W (Im3̄m, No. 229), randomly placed Br atoms on W sites, 3.0 for every 100 atomic sites of the perfect crystal by DFT-PBEsol => shortest Br–Br distance 2.87 Å, shortest Br–W distance 2.45 Å, shortest W–W distance 2.65 Å